Calculations on a defect pair of Zn on a lattice site and H at an interstitial site (Zn(Si)–H(i)) in c-elemental silicon (charge 0, spin 1/2, about C1 symmetry, nucleus: Si with 4 Si at 2.36 to 2.37 Å, 7.77 Å from the atom with the most spin) with DD-PBE0 on HSE06 geometries (remark: probably depends on the cell's size) yield a net spin on the atom (in its Voronoi cell) of 0.024 electrons.
With PBEsol on HSE06 geometries, we obtain for Mg on Si's site next to interstitial H in 4H-SiC (space group P63mc) (4H polytype, charge 0, spin 1/2, on the quasi-cubic site of Si, about C1 symmetry, nucleus: Si with 4 C at 1.85 to 1.89 Å, 1.85 Å from the atom with the most spin, the lower in isotropic coupling's size of 2 such) a net spin on the atom (in its Voronoi cell) of 0.005 electrons.
With DD-PBE0 on HSE06 geometries, we obtain for Ni on Hf's site in monoclinic HfO2 (space group P21/c) (charge -1, spin 1/2, about C1 symmetry, nucleus: Hf with 7 O at 2.04 to 2.25 Å, 3.78 Å from the atom with the most spin) (remark: the ground state is unsure) a net spin on the atom (in its Voronoi cell) of -0.001 electrons.